Calculated properties

Q: What does r²SCAN give for TlC2O2 (C2/m)?
A: The mean atomic volume is 19.8 A^3/atom.

Q: What does r2SCAN+rVV10 give for LiBe2F5 (C2221)?
A: The mean atomic volume is 10.9 A^3/atom.